DFT results

unsupported (011) nanosheet comprising 6 cationic layers of orthorhombic Pca21-HfO2, polarization along c, per 37 Å² cell: 3 H2O on each side, 1 H⁺ removed from the positive side and added to the negative side / LDA on r²SCAN+rVV10 geometries (remark: not checked against measurements; the bare film is only metastable) / energy change from the bare film (per cell, taking up H2O, negative if favorable): -12.049 eV
unsupported (101) nanosheet comprising 8 cationic layers of orthorhombic Pca21-Hf0.5Zr0.5O2, polarization along the c axis, alternating Hf/Zr layers, OH⁻ added to the positive side and H⁺ to the negative side, 2 of each per 37 Å² surface cell / PBEsol on r²SCAN+rVV10 geometries (remark: not checked against measurements; includes the effect of the field from its faces' net charge; the bare film is only metastable; it may have no barrier to the lower form; only metastable) / energy change from the bare film (per pair of charges put on the faces, taking up H2O, negative if favorable): -1.756 eV
unsupported (110) nanosheet comprising 6 cationic layers of t-ZrO2 (P42/nmc), top and bottom surfaces each with 2 HCl added per 26 Å², Miller indices of the 3.6 × 3.6 × 5.2 Å cell / one-shot HSE06 on r²SCAN+rVV10 orbitals and geometries (remark: not checked against measurements; the bare film is only metastable; it may have no barrier to the lower form; only metastable) / energy change from the bare film (per HCl taken up, negative if favorable): -1.393 eV